Compound, Space group, System, Method, Atomic volume [Å^3/atom]
PbCd₃SeTe₃, Pmm2, (001) plane strained biaxially by -0.5%, PBEsol, 35.3